Calculated properties

formula; system; theory; remark; median site-energy offset above the most stable site, excluding it [eV]
one bromine atom introduced into the amorphous Ta2N structure; mean over cells; r²SCAN on a learned potential's geometries; "a learned potential made the glass; too high, as those sites weren't relaxed in DFT"; 4.03
an extra He atom in amorphous Ru50Ta50; mean over cells; r²SCAN on a learned potential's geometries; "a learned potential made the glass; too high, as those sites weren't relaxed in DFT"; 1.22